Compound  Symmetry  Case  Functional  Remark  Isotropic component of the boron-11 hyperfine interaction [MHz]  A_dip(¹¹B) (A∥ = A_iso + 2A_dip) [MHz]  ¹¹B quadrupolar coupling constant CQ [MHz]  ∫(ρ↑ − ρ↓) dV over the atom's Voronoi cell [electrons]
h-BN  P63/mmc  Si substituting for B paired with interstitial H, at the measured lattice, charge +1, spin 1/2, about Cs symmetry, nucleus: B with 3 N at 1.42 to 1.47 Å, 2.65 Å from the atom with the most spin, mean of 2 alike  DD-PBE0 on HSE06 geometries  this charge is never the stable one  -1.01  0.65  3.72  0.007